BaPbZr2O6 [Fm-3m] by r2SCAN -> average electron effective mass 0.39 mₑ
Ga2PAs [P-4m2], +1% biaxial strain in the (100) plane by PW91 -> average electron effective mass 0.04 mₑ
CuIn2Se3Br [P1], +1% uniaxial strain along [100] by PBE -> average electron effective mass 0.17 mₑ
YTaO4 [P21] by PBEsol -> average electron effective mass 1.38 mₑ